Within GGA-PBEsol, the band of the C-C stretch of CH bonded to two C and Ru (mixed with the bend of CH bonded to two C and Ru; the higher in wavenumber of 2 such; 2 modes per cell) at the reacting site after the step O-H* + RuCp2 → O-Ru(C5H5)* + CpH on α-cristobalite SiO2(101) with 4.9 single silanols per nm² (1.6 nm² cell) (remark: the product may have lower forms) is found to have an average length of the stretching bonds of 1.440 Å.
Within rev-vdW-DF2, the band of the C-H stretch of CH2 bonded to C and N (the higher in wavenumber of 2 such; one mode per cell) at the reacting site before the step N-Hf(NH2)(NEtMe)2* + NH3 → N-Hf(NH2)2(NEtMe)* + HNEtMe (earlier: Hf(NEtMe)4 binds at N-H and loses NEtMe as HNEtMe, then NH3 replaces the grafted group's NEtMe with NH2, releasing HNEtMe) on β-Si3N4(0001) (NH2: 6.0 nm⁻², NH: 6.0 nm⁻²) (1.5 nm² cell) is found to have an average length of the stretching bonds of 1.105 Å.
Within r²SCAN+rVV10, the band of the antisymmetric C-H stretch of CH3 bonded to Si (6 modes per cell) at the reacting site before the step O-SiMe3* + AlMe3 → O-AlMe2* + SiMe4 (earlier: SiMe3(NMe2) binds at O-H and loses NMe2 as HNMe2) on hydroxylated α-Al2O3(0001) surface with 15.3 bridging OH groups per nm² (1.4 nm² cell) is found to have an average length of the stretching bonds of 1.095 Å and a longitudinal Cartesian force constant between the bonded atoms of 29.8 eV/Å².
The band of the C-H stretch of CH bonded to two C and N (2 modes per cell) at the reacting site after the step SiH3(NiPr2) → SiH3* + NiPr2* on bare Ru(0001) (1.0 nm² cell) was studied in rev-vdW-DF2 (remark: the product may have lower forms), where its average length of the stretching bonds equals 1.127 Å.